crystal	system	functional	remark	result
a-Si3N4 with 4.3 NH2/nm² and 4.3 NH/nm²	etch step (*N)3Si(NH2) + HCl(g) → (*N)3SiCl + NH3(g) (HCl replacing NH2), Si site, reactant r(Si-N) = 1.73, 1.73, 1.79, 1.79 Å, rupture of the 1.73 Å bond, A_cell = 1.16 nm²	r2SCAN+rVV10	its edge-sharing tetrahedra may be unusually reactive; one patch of a glass that a learned potential made; one site of one small amorphous model; the surface is metastable, as it has a lower form	interatomic distance between the newly bonded Si and Cl atoms in the product 2.07 angstrom
OH-covered SiO2 (0001) surface (α-quartz model) with 9.7 silanediol-type hydroxyls per nm², counted as OH	etch step (*O)2SiF2 + HCl(g) → (*O)SiClF2 + *OH (HCl breaking the Si-O back bond), 1.44 nm² supercell	r2SCAN+rVV10	-	new silicon–chlorine bond length in the product 2.03 angstrom; new oxygen–hydrogen bond length in the product 0.96 angstrom